compound, space group, method, remark, alloy formation enthalpy from the P4mm parent compounds Pt3Cu2Al3 and Pt3Ni2Al3 [meV atom⁻¹]
Pt3CuNiAl3, I4mm, vdW-DF-C09, doubtful: it includes the strain energy of another functional's geometry, 1.856